With HSE06 on r²SCAN geometries, we obtain for an In atom (bonded to 5 O; 3.64 Å from the defect) at interstitial H (charge +1; as a hydroxyl; nearest metals Ga at 2.4 Å, Ga at 2.5 Å, In at 2.5 Å, Ga at 2.6 Å and In at 2.8 Å) in amorphous In-Ga oxide (In:Ga = 1:2) (remark: such values missed their lab check, which had only other elements; a learned potential made the glass) a C_Q (e²qQ/h) of ¹¹⁵In of -103 MHz.